Simulation summary

Within r²SCAN, α-Be17Ti2 is found to have a bulk modulus B_0 of 131 GPa.
Within r²SCAN, intermetallic Ca2Ni2Cu (Immm) is found to have a bulk modulus B_0 of 69 GPa.
intermetallic Ba8NiAgAu2 (P2/m) was studied in r²SCAN, where its bulk modulus B_0 equals 16 GPa.
Within r²SCAN, Y3Zn2Ge4 (yttrium zinc germanide) (C2/m) is found to have a bulk modulus B_0 of 82 GPa.
Within r²SCAN, intermetallic SrZnSn (P63/mmc) is found to have a bulk modulus B_0 of 43 GPa.
La4SiBiTe2 (P2/m) was studied in r2SCAN+rVV10, where its bulk modulus B_0 equals 58 GPa.
C7H14N2O4 (P-1) was studied in r2SCAN+rVV10, where its bulk modulus B_0 equals 17 GPa.
Y2MnSnO6 (yttrium manganese tin oxide) (R3) was studied in r2SCAN+U, where its bulk modulus B_0 equals 138 GPa.
Within r²SCAN, Sc4AsP2Se (P2/m) is found to have a bulk modulus B_0 of 97 GPa.
intermetallic HfPd5 (Cmmm) was studied in r²SCAN, where its bulk modulus B_0 equals 185 GPa.
Within r²SCAN, BaYMn4P4 (barium yttrium manganese phosphide) (P4/mmm) is found to have a bulk modulus B_0 of 62 GPa.
Within r²SCAN, YCoRuSi2 (I-4m2) is found to have a bulk modulus B_0 of 159 GPa.
Y8CP3S3 (R-3m) was studied in r²SCAN, where its bulk modulus B_0 equals 87 GPa.
Within r2SCAN+rVV10, La6As2Te3S (C2/m) is found to have a bulk modulus B_0 of 67 GPa.
Within r2SCAN+rVV10, La4BiAs2 (lanthanum bismuth arsenide) (Cmcm) is found to have a bulk modulus B_0 of 57 GPa.
intermetallic NbVZn4 (F-43m) was studied in r²SCAN, where its bulk modulus B_0 equals 113 GPa.
Within r2SCAN+rVV10, C10H18N2O2 (P-1) is found to have a bulk modulus B_0 of 11 GPa.
Within r2SCAN+U, Ge2VO6 (P21/c) is found to have a bulk modulus B_0 of 65 GPa.
intermetallic IrAu2Zn6 (C2/m) was studied in r²SCAN, where its bulk modulus B_0 equals 144 GPa.
Within r²SCAN, Ti5BSb3 (P63/mcm) is found to have a bulk modulus B_0 of 126 GPa.
intermetallic Mg3Rh5 (Cmmm) was studied in r²SCAN, where its bulk modulus B_0 equals 153 GPa.
ilmenite-type MgNaCl3 was studied in r²SCAN, where its bulk modulus B_0 equals 32 GPa.
Within r²SCAN, SrCoNiSi2 (strontium cobalt nickel silicide) (I-4m2) is found to have a bulk modulus B_0 of 72 GPa.
TlZn(SO4)Cl (P21/c) was studied in r²SCAN, where its bulk modulus B_0 equals 20 GPa.